Computed values

crystal	system	method	∫(ρ↑ − ρ↓) dV over the atom's Voronoi cell [electrons]
4H-SiC	complex of a Be substitutional on Si and a N substitutional on C, 4H polytype, charge 0, spin 1/2, on the hexagonal site of C and the hexagonal site of Si, about Cs symmetry, nucleus: Si with 4 C at 1.86 to 1.91 Å, 1.86 Å from the atom with the most spin, mean of 2 alike	PBEsol on HSE06 geometries	0.010
monoclinic HfO2	complex of a S substitutional on O and a W substitutional on Hf, charge +1, spin 1/2, on the O site with 4 Hf at a mean 2.20 Å, about C1 symmetry, nucleus: Hf with 7 O at 2.05 to 2.24 Å, 3.42 Å from the atom with the most spin	DD-PBE0 on HSE06 geometries	0.006